Calculated properties

Crystal & Symmetry & Case & Theory & Frequency ω at which the normalized cumulative κ$_L$ reaches 50% [cm⁻¹] & Frequency ω at which the normalized cumulative κ$_L$ reaches 90% [cm⁻¹] \\
\hline
Cr$_3$FeO$_8$Zn$_2$ & R$\bar{3}$m & 300 K & r2SCAN+U & 72 & 202 \\